Simulation summary

A (010)-oriented surface of BaGa2As2 [P21/c, No. 14] (9.9 Å film) was studied in BLYP+D3, where its computed smallest direct gap equals 0.774 eV.
A (100)-oriented surface of ThRh2Si2 [I4/mmm, No. 139] (4.1 Å film) was studied in r2SCAN, where its surface energy equals 1.93 J/m².